Calculated properties

1. HfV₂Ga₄ [#139]: r2SCAN ħω_p 2.00 eV, square root of the mean-square Fermi velocity 3.84 ×10⁵ m/s, electrical resistivity times electron MFP 48.4 ×10⁻¹⁶ Ω m², minimum plasma frequency 1.25 eV, maximum plasma frequency 2.29 eV, figure of merit ρλ along the optimal transport axis 37.0 ×10⁻¹⁶ Ω m²
2. CoRuSe₄ [#14]: HSE06 computed band gap 0.00 eV